DFT results

With r²SCAN+D4, we obtain for MgZn5O6 (P-3m1) a static permittivity of 20.3.

Calculations on NaCaScF6 (P3) with PBEsol yield a static permittivity of 12.3.

Calculations on ordered Cs0.5Na0.5C (Pmmn) with PBEsol yield a static permittivity of 7.6.

With r2SCAN, we obtain for Cd2ZnSSe2 (Imm2) (remark: doubtful) a static permittivity of 9.8.

Calculations on Cs2MgI2Cl2 (I4/mmm) (-2.25% [100] uniaxial strain, lateral dimensions fixed) with r2SCAN yield a static permittivity of 10.4.

Calculations on lithium zinc phosphate (I-4) (+1% [100] uniaxial strain, lateral dimensions fixed) with PBEsol yield a static permittivity of 5.9.

With PBEsol, we obtain for ordered In0.25Ga0.75P (P3m1) (biaxially strained by -2.4% in the (10-10) plane) (remark: doubtful) a static permittivity of 12.4.

With r2SCAN, we obtain for InAlWO6 (P-31c) (+3% biaxial strain parallel to (0001), zero out-of-plane strain) a static permittivity of 30.8.